Computed values

compound  symmetry  system  theory  remark  theoretical minimum direct band gap [eV]  expt.
Ga3AlAs4  P-4m2  -  PBEsol+D3  -  0.854  Ga0.75Al0.25As (alloy, F-43m): band gap = 1.81 eV (film, 300 K, direct, reflectivity)
hexagonal PbCaO₂  P-6m2, no. 187  -  HSE06@PBE  -  2.878  -
orthorhombic LuGaPAs  Pmm2, no. 25  +0.8% (010) biaxial strain  DFT (PBEsol)  doubtful: the gap is so narrow that the bands may be crossed or inverted  0.622  -
HfO2  P42/nmc  -1.2% uniaxial strain along [001]  HSE06@PBE  -  6.466  unstrained HfO2 (phase not stated): smallest direct gap = 5.9 eV
rhombohedral Ba₂OTe  R-3m, no. 166  -  HSE06@PBE  -  2.350  Ba2OTe (P4/nmm): optical gap = 3.0 eV (approximate value)
tetragonal Si₃GeSn₂  I-4m2, no. 119  -  DFT (PBEsol)  -  0.192  -
rhombohedral Hf₃Ge₃N₈  R-3m, no. 166  -  HSE06+D3(BJ)  -  0.575  -
Ga2PAs  Pmn21  -  rSCAN  -  1.643  GaP0.5As0.5 (alloy, F-43m): smallest direct gap = 2.04 eV (polycrystal, 1e+17 carriers per cm³, 300 K, electroreflectance)